Computed values

1. AlW2NbN4 (space group P3m1): r2SCAN+SOC volume 11.7 Å³/atom
2. TiSc4O8 (space group C2/m), under biaxial strain of +1.5% in the (010) plane: MACE-MPA-0 (machine-learned potential) volume 12.9 Å³/atom
3. AlGaCu2O4 (space group I-4): DFT-r2SCAN volume 11.3 Å³/atom
4. Hf3NbCN3 (space group P4/mmm): HISS volume 11.4 Å³/atom